Computed values

With PET-OMAD-S (machine-learned potential), we obtain for Ni2Si3 in P63/mmc (remark: without LO-TO splitting) a highest optical phonon frequency at Γ of 387 cm^-1.
With DFT (PBEsol), we obtain for Al3PAs2 in P63mc (under uniaxial strain of -2% in the [1-100] direction) (remark: without LO-TO splitting) a highest optical phonon frequency at Γ of 449 cm^-1.
Calculations on AlVCl6 in R-3 with DFT (PBEsol) yield an E_form of -1.34 eV/atom.
Calculations on NiAs-type BaO in P63/mmc ((10-10) plane strained biaxially by -2%) with AM05 yield a cell volume per atom of 19.8 A^3/atom.
With PBEsol on HSE06 bands + SOC, we obtain for AlB3P4 in Cm ((010) plane strained biaxially by -0.8%) an orientation-averaged electron mobility at 300 K of 480.8 cm2/V·s, an electron mobility μ_n (avg. in strained plane, T = 300 K) of 485.4 cm2/V·s and an electron mobility perpendicular to the strained plane at 300 K of 471.6 cm2/V·s.
With DFT (LDA), we obtain for TiVAlN in P-6m2 an E_form of -1.21 eV/atom.
Calculations on AgNCO in P21/m with MS0 yield a calculated band gap of 3.22 eV.
With SG4, we obtain for RuB in P-6m2 (-1% biaxial strain in the (10-10) plane) a cell volume per atom of 9.8 A^3/atom.
With DFT (r2SCAN), we obtain for MoAs in P-6m2 (constrained to the MoP lattice) a mean distance to the closest neighbouring atom of 2.454 Å and an average of the 6 shortest interatomic distances from the As site of 2.454 Å.
With DFT (PBEsol), we obtain for Ba4SrAu2S2O6 in C2/m an E_form of -1.78 eV/atom.
Calculations on CaLiPb in I4/mmm with WC yield a minimum optical phonon frequency ω_min at the Γ point (imaginary modes negative) of 43.78 cm^-1.
With DFT (PBEsol), we obtain for AgVO3 in R-3c a minimum optical phonon frequency ω_min at the Γ point (imaginary modes negative) of -446.1 cm^-1.
With vdW-DF-cx, we obtain for Cu2Si in P-62m a cell volume per atom of 12.1 A^3/atom.
With DFT (r2SCAN), we obtain for Cu3In2AlO6 in C2/m a calculated minimum direct energy gap of 1.125 eV.
With DFT (r2SCAN), we obtain for NiAu2Cu in Pmmm an E_form of 0.04 eV/atom.
With PET-OMat-S (machine-learned potential), we obtain for La2NbVO8 in I-4m2 a Hill shear modulus of 34.35 GPa, an isotropic Young's modulus in the Voigt–Reuss–Hill (VRH) scheme of 92.93 GPa, a highest Gamma-point phonon wavenumber of the calculated cell of 851.6 cm^-1, an E_mix (ref. LaVO4 and LaNbO4, both I41/amd) of 1.894 meV per atom, a Hill-averaged Poisson ratio of 0.353 and a polycrystalline longitudinal sound velocity of 5.680 km/s.
Calculations on AlSiSe in R-3m with optB88-vdW yield an E_form of -0.56 eV/atom.
With optPBE-vdW, we obtain for TiMoCu in P4/nmm an E_form of -0.16 eV/atom.
Calculations on La2NiN2 in I4/mmm with HSE12 (remark: without LO-TO splitting) yield a highest optical phonon frequency at Γ of 545 cm^-1.
Calculations on YInF4 in C2/c with DFT (PBEsol) yield a transverse sound velocity v_t of the polycrystalline aggregate of 1.855 km/s and a Debye temperature (elastic) of 228.7 K.
With PET-MAD-S 1.6 (machine-learned potential), we obtain for AgHg2InTe3Se in Cm a bulk modulus B of 40 GPa.
With DFT (r2SCAN), we obtain for CdIn2S4 in P-42m an E_form of -0.79 eV/atom.
With TPSS, we obtain for Li2PbSnS2Se2 in C2 an E_form of -0.84 eV/atom.
Calculations on In3Al2N2Sb3 in R3m with DFT (r2SCAN) yield an E_form of 0.03 eV/atom.